DFT results

According to DFT (PBEsol), Ru2GeSi (Fm-3m) has an elastic stiffness c44 of 69.07 GPa, a direction-averaged Drude plasma frequency of 6.151 eV, a direction-averaged ρλ of 14.67 10⁻¹⁶ Ω m², a polycrystalline Poisson's ratio ν (Hill average) of 0.329, a longitudinal acoustic velocity (polycrystalline average) of 6.347 km/s and an aggregate shear-wave velocity VS of 3.204 km/s.